First-principles data

We ran r2SCAN meta-GGA on vacancy-ordered double perovskite Rb2SnBr6 (Fm-3m) and found that its density is 4.10 g cm⁻³, its decomposition energy (negative if stable) is -82 meV atom⁻¹ and its atomisation energy per atom is 2.81 eV per atom.